Simulation summary

[harmonic transition-state theory on optB88-vdW//rev-vdW-DF2] reaction Al(N(CH3)2)3* → Al(N(CH3)2)2* + N(CH3)2* on Al/Sc-terminated Al3Sc(111) precovered with 15.3 Al per nm², 2.03 nm² cell (remark: the same calculation in rev-vdW-DF2 missed its lab check on clean surfaces' barriers; the surface itself rearranges; the layer rearranges into a higher form than its reference, and a lower one may exist; may be too fast, as any rise to the separated fragments isn't counted): log10(k_1/s⁻¹), forward step, T = 200 °C = 4.3, log10(k_1/s⁻¹), forward step, T = 300 °C = 5.9, log10(k_1/s⁻¹), forward step, T = 400 °C = 7.0, log10 γ at 300 °C, γ = reaction probability per gas-surface collision = 0.0